Simulation summary

| Compound | System | Functional | Remark | Result |
|---|---|---|---|---|
| an Al vacancy near the interface of SiO2 on the polar faces of Al0.25Ga0.75N | 5.8 Å into the Al0.25Ga0.75N from interface 1, the metal face, (0001), of Al0.25Ga0.75N against SiO2, at a site bonded to 4 N | HSE06 hybrid DFT | one site in one model; the defect moves or rebonds away from this site; not converged with the cell's size; an unsure charge correction; this method missed its lab check | vertical level above valence band of Al0.25Ga0.75N (charge +4 to +3) 1.04 eV; relaxation energy after the vertical transition (charge +4 to +3) 0.73 eV; vertical level above valence band of Al0.25Ga0.75N (charge +3 to +4) -0.44 eV; relaxation energy after the vertical transition (charge +3 to +4) 0.75 eV; mass-weighted displacement ΔQ between the charge states (+4/+3) 2.2 amu^½ Å |
| N on O's site near the interface of Al2O3 on Al0.25Ga0.75N(0001) | 2.9 Å into the amorphous Al2O3 from interface 2, the N face, (000-1), of Al0.25Ga0.75N against Al2O3, at a site bonded to 3 Al | HSE06 hybrid DFT | one site in one model; a metastable level; not converged with the cell's size; its depth differs with its charge; this method missed its lab check; includes rebonding | vertical level above valence band of Al0.25Ga0.75N (charge +2 to +1) 3.46 eV; relaxation energy after the vertical transition (charge +2 to +1) 1.69 eV; vertical level above valence band of Al0.25Ga0.75N (charge +1 to +2) -0.15 eV; relaxation energy after the vertical transition (charge +1 to +2) 1.92 eV; mass-weighted displacement ΔQ between the charge states (+2/+1) 7.6 amu^½ Å |
| N vacancy near the interface of Si3N4 on the polar faces of Al0.25Ga0.75N | 3.9 Å into the Al0.25Ga0.75N from interface 1, the metal face, (0001), of Al0.25Ga0.75N against Si3N4, at a site bonded to 4 Ga | HSE06 hybrid DFT | one site in one model; this method missed its lab check | vertical level above valence band of Al0.25Ga0.75N (charge +1 to 0) 3.70 eV; relaxation energy after the vertical transition (charge +1 to 0) 0.68 eV; vertical level above valence band of Al0.25Ga0.75N (charge 0 to +1) 2.30 eV; relaxation energy after the vertical transition (charge 0 to +1) 0.71 eV; mass-weighted displacement ΔQ between the charge states (+1/0) 2.6 amu^½ Å |